Q: What does r2SCAN+rVV10 give for RuO4 adsorbed on α-cristobalite SiO2(101) with 4.9 NH2 per nm² (1.63 nm² cell) (remark: the slab has a lower form; the surface is metastable, as it has a lower form)?
A: The minimum Ru(molecule)–N(surface) distance is 2.71 Å and the adsorbate net charge from Bader analysis is -0.12 e.